Ba2MoWO6 (Fm-3m) | LAK | density of states within about 0.4 eV of the Fermi level 0.194 states/eV per atom | spin polarisation near the Fermi level -95.72 % | largest spin moment on one atom 2.147 μB | energy of mixing from BaMoO3 and BaWO3 in the Pm-3m structure -109.5 meV/atom